Computed values

| compound | symmetry | system | functional | remark | E_vac − E_CBM [eV] |
|---|---|---|---|---|---|
| cesium rhodium oxide Cs4RhO4 | I4/m, no. 87 | (100) slab, 8.6 Å thick film | DFT-PBEsol | not the ground state | 1.5 |
| rubidium magnesium silver telluride RbMgAgTe2 | - | (100)-oriented film, thickness ~9 Å, Se replacing the outermost Te atoms | DFT-HSE06 | - | 2.5 |
| K2CuCoH6 | - | (11-20) film, about 11 Å thick (on the ordered crystal's own axes), with Cl for the outermost H | DFT-r2SCAN | - | 4.7 |
| rubidium scandium sulfide RbScS2 | R-3m, no. 166 | (11-20) slab, 11.4 Å thick film | DFT-r2SCAN | - | 2.3 |